Q: What does r2SCAN shifted to the HSE06 gap give for TlMgIO6 (space group P312)?
A: The calculated absorption onset relative to the band gap is 0.40 eV, the direct absorption onset at α = 10 μm⁻¹ is 3.66 eV, the direct absorption coefficient at 589 nm is 0.00 per μm and the theoretical maximum power conversion efficiency of a 0.5 μm thick solar cell from direct absorption is 11.8 %.

Task: estimate the r2SCAN+rVV10 shifted to the HSE06 gap result for AgInSiSe4 (space group I-4).
Answer: calculated absorption onset relative to the band gap 0.16 eV, direct absorption onset at α = 10 μm⁻¹ 3.04 eV, direct absorption coefficient at 589 nm 0.00 per μm and theoretical maximum power conversion efficiency of a 0.5 μm thick solar cell from direct absorption 14.0 %

Q: What does r2SCAN+rVV10 shifted to the HSE06 gap give for tetragonal ordered Ba0.75Ca0.25Se (space group P4/mmm)?
A: The calculated absorption onset relative to the band gap is 0.24 eV, the direct absorption onset at α = 10 μm⁻¹ is 3.45 eV, the direct absorption coefficient at 589 nm is 0.00 per μm and the theoretical maximum power conversion efficiency of a 0.5 μm thick solar cell from direct absorption is 5.3 %.

Task: estimate the r2SCAN+U shifted to the HSE06 gap result for monoclinic CuFeLa2O6 (space group P2_1/c).
Answer: calculated absorption onset relative to the band gap 0.51 eV, direct absorption onset at α = 10 μm⁻¹ 1.96 eV, direct absorption coefficient at 589 nm 60 per μm and theoretical maximum power conversion efficiency of a 0.5 μm thick solar cell from direct absorption 17.1 %

Task: estimate the r2SCAN+rVV10 shifted to the HSE06 gap result for monoclinic CsI4 (space group P2_1/c).
Answer: calculated absorption onset relative to the band gap 0.05 eV, direct absorption onset at α = 10 μm⁻¹ 2.63 eV, direct absorption coefficient at 589 nm 0.00 per μm and theoretical maximum power conversion efficiency of a 0.5 μm thick solar cell from direct absorption 11.8 %

Task: estimate the r2SCAN shifted to the HSE06 gap result for tetragonal FPrSe (space group P4/nmm) (remark: 4f levels left out).
Answer: calculated absorption onset relative to the band gap 0.38 eV, direct absorption onset at α = 10 μm⁻¹ 3.81 eV, direct absorption coefficient at 589 nm 0.80 per μm and theoretical maximum power conversion efficiency of a 0.5 μm thick solar cell from direct absorption 17.1 %

Task: estimate the r2SCAN+rVV10 shifted to the HSE06 gap result for orthorhombic ordered Hg0.5Zn0.5Se (space group Pmn2_1).
Answer: calculated absorption onset relative to the band gap 0.11 eV, direct absorption onset at α = 10 μm⁻¹ 2.30 eV, direct absorption coefficient at 589 nm 8.4 per μm and theoretical maximum power conversion efficiency of a 0.5 μm thick solar cell from direct absorption 26.4 %

Task: estimate the r2SCAN+U shifted to the HSE06 gap result for orthorhombic chromium vanadate (CrVO4) (space group Imma).
Answer: calculated absorption onset relative to the band gap 0.47 eV, direct absorption onset at α = 10 μm⁻¹ 2.93 eV, direct absorption coefficient at 589 nm 0.00 per μm and theoretical maximum power conversion efficiency of a 0.5 μm thick solar cell from direct absorption 8.5 %